Computed values

When a loss peak (mostly the O-H stretch of OH bonded to Si) in the infrared difference spectrum (after less before, reacting groups only, field normal to the surface, 20 cm-1 line width) of the step O-SiMe3* + GaMe3 → O-GaMe2* + SiMe4 (earlier: SiMe3(NMe2) binds at O-H and loses NMe2 as HNMe2) on α-cristobalite SiO2(101) surface with 4.9 single silanol groups per nm² (A_cell = 1.6 nm²) is calculated with r²SCAN+rVV10 (remark: not checked against measurements; the product may have lower forms), the IR band strength lost per cell, taken as that of one line with the same peak amplitude is 31 km/mol.